First-principles data

Y3ScIr4 (space group P4/mmm) / DFT (PBEsol) / formation energy from the elements: -0.79 eV per atom
PdK₂S₂ (space group #36) / AM05 (remark: doubtful: it includes the strain energy of another functional's geometry) / formation energy from the elements: -0.94 eV per atom
InZnNO (space group #26) / SevenNet-l3i5 (machine-learned potential) / formation energy from the elements: -0.66 eV per atom
CrNb₂B₂ (space group #127) / DFT (PBEsol) / formation energy from the elements: -0.69 eV per atom